First-principles data

formula & case & functional & result \\
\hline
second transition state in the aqueous cleavage of the Si-Cl bond of SiCl(OH)2-Cl by HF2⁻ & 3 further explicit waters, etchant at 1 mol/L, associative path; at this point: Si-Cl breaks & ωB97M-V/SMD//B3LYP-D4 & Si-Cl Wiberg bond order (bond to the leaving group) 0.31; intrinsic atomic orbital charge on the central Si 1.76 e; intrinsic atomic orbital charge on the leaving Cl -0.67 e \\
the third intermediate in the aqueous cleavage of the Si-Cl bond of SiCl3-Cl by water (helped by HF) & 3 further explicit waters, etchant at 1 mol/L, associative path; at this point: adduct & ωB97M-V/SMD//B3LYP-D4 & Si-Cl Wiberg bond order (bond to the leaving group) 0.64; intrinsic atomic orbital charge on the central Si 1.30 e; intrinsic atomic orbital charge on the leaving Cl -0.46 e; Si-O Wiberg bond order (new bond) 0.70 \\
first transition state in the aqueous cleavage of the Si-Cl bond of Si(OSiH3)(OH)2-Cl (a cluster model of SiO2 with leftover Cl) by HF & 3 further explicit waters, etchant at 1 mol/L, associative path; at this point: Si-F forms and 2 H transfers & ωB97M-V/SMD//B3LYP-D4 & Si-Cl Wiberg bond order (bond to the leaving group) 0.74; intrinsic atomic orbital charge on the central Si 1.77 e; intrinsic atomic orbital charge on the leaving Cl -0.43 e; Si-F Wiberg bond order (forming bond) 0.18 \\
second transition state in the aqueous cleavage of the Si-Cl bond of Si(OH)3-Cl by water & 3 further explicit waters, in pure water, associative path; at this point: Si-Cl breaks & ωB97M-V/SMD//B3LYP-D4 & Si-Cl Wiberg bond order (bond to the leaving group) 0.31; intrinsic atomic orbital charge on the central Si 1.86 e; intrinsic atomic orbital charge on the leaving Cl -0.72 e \\
first transition state in the aqueous cleavage of the Si-Cl bond of Si(SiH3)3-Cl (a cluster model of silicon after a halogen's etch) by HF & 3 further explicit waters, etchant at 1 mol/L, associative path; at this point: Si-F forms & ωB97M-V/SMD//B3LYP-D4 & Si-Cl Wiberg bond order (bond to the leaving group) 0.70; intrinsic atomic orbital charge on the central Si 0.27 e; intrinsic atomic orbital charge on the leaving Cl -0.46 e; Si-F Wiberg bond order (forming bond) 0.11 \\
intermediate in the aqueous cleavage of the Si-Cl bond of SiCl3-Cl by acid hydrolysis with H3O⁺ & 3 further explicit waters, etchant at 1 mol/L, associative path; at this point: adduct & ωB97M-V/SMD//B3LYP-D4 & Si-Cl Wiberg bond order (bond to the leaving group) 0.81; intrinsic atomic orbital charge on the central Si 1.23 e; intrinsic atomic orbital charge on the leaving Cl -0.36 e; Si-O Wiberg bond order (new bond) 0.42 \\
first intermediate in the aqueous cleavage of the Si-Cl bond of SiCl2(OH)-Cl by water & 3 further explicit waters, in pure water, associative path; at this point: adduct & ωB97M-V/SMD//B3LYP-D4 & Si-Cl Wiberg bond order (bond to the leaving group) 0.79; intrinsic atomic orbital charge on the central Si 1.44 e; intrinsic atomic orbital charge on the leaving Cl -0.39 e \\
water-solvated SiH2(SiH3)-Cl & dash indicates the target bond, before onset of attack & ωB97M-V/SMD//B3LYP-D4 & Si-Cl Wiberg bond order (bond to the leaving group) 0.85; intrinsic atomic orbital charge on the central Si 0.62 e; intrinsic atomic orbital charge on the leaving Cl -0.38 e; HOMO energy -10.136 eV; LUMO energy (may be a diffuse state) 0.819 eV \\